rhombohedral SnSi8C (R3m, rhombohedral) by DFT-r2SCAN (remark: doubtful) → density of states within about 0.2 eV of the Fermi level 0.090 states/eV per atom
tetragonal Nb8Pb (I4/mmm, tetragonal) by DFT-r2SCAN → density of states within about 0.2 eV of the Fermi level 1.081 states/eV per atom, shear modulus (Hill average) 31.43 GPa, Young's modulus (Hill average) 88.50 GPa, elastic constant C11 181.4 GPa, elastic constant C12 154.4 GPa, elastic constant C13 134.9 GPa
trigonal MnFe (P-3m1, trigonal) by DFT-r2SCAN → density of states within about 0.2 eV of the Fermi level 0.998 states/eV per atom
orthorhombic Pt3AlNi4 (Pmm2, orthorhombic) by DFT-PBEsol → density of states within about 0.2 eV of the Fermi level 1.281 states/eV per atom, spin polarisation near the Fermi level -59.51 %, shear modulus (Hill average) 77.49 GPa, Young's modulus (Hill average) 208.9 GPa, largest spin moment on one atom 0.731 μB, Poisson's ratio (Hill average) 0.348